DFT results

clean molybdenum (110) surface, ordered monolayer of the carboxylic acid C13H23F3O2 (R-COOH → RCOO* + ½ H2, R = 12,12,12-trifluorododecyl), molecules packed at 3.58 per nm², 1 to a cell
functional: rev-vdW-DF2
remark: this kind of calculation missed its lab check; such changes were mostly too negative; a carboxylate has bent over, and binds through its carbon too
coating-induced work function change: 0.01 eV

bare Co(0001), ordered monolayer of the carboxylic acid C13H26O2 (R-COOH → RCOO* + ½ H2, R = dodecyl), 4.76 molecules per nm², 1 per cell
functional: optB88-vdW on rev-vdW-DF2 geometries
remark: this kind of calculation missed its lab check; such changes were mostly too negative; noisy by about 0.05 eV
coating-induced work function change: -1.54 eV

Al2O3(0001) (α phase, clean surface), ordered monolayer of the carboxylic acid C7H6O2 (R-COOH → RCOO* + H*, R = phenyl, H* on a surface anion), molecules packed at 2.56 per nm², 1 to a cell
functional: rev-vdW-DF2
remark: this kind of calculation missed its lab check; such changes were mostly too negative
vacuum level shift ΔE_vac on coating, excluding band bending: -0.32 eV

bare Cu(111), ordered monolayer of the carboxylic acid C7HF5O2 (R-COOH → RCOO* + ½ H2, R = pentafluorophenyl), 3.04 molecules per nm², 1 per cell
functional: BEEF-vdW on rev-vdW-DF2 geometries
remark: this kind of calculation missed its lab check; such changes were mostly too negative
coating-induced work function change: 0.21 eV